First-principles data

## PtNi₃GeSi₃ (R3, no. 146), Sb_Ge center, 1 of 4 replaced
r2SCAN results
remark: doubtful: the average over energy may be far from the value at the Fermi level itself, and can even change the other way
density of states within about 0.4 eV of the Fermi energy: 0.299 states/eV per atom

## Ba₂Pt₃ (Cmce, no. 64)
PBEsol results
remark: without LO-TO splitting
highest optical phonon frequency at Γ: 184 cm^-1